Formula & Symmetry & Theory & Nearest neighbours (Cu–Te) [Å] & Nearest neighbours (Th–Te) [Å] & Nearest neighbours (Na–Te) [Å] \\
\hline
NaCuThTe₃ & Cmcm, orthorhombic & r2SCAN+rVV10 & 2.63 & 3.11 & 3.29 \\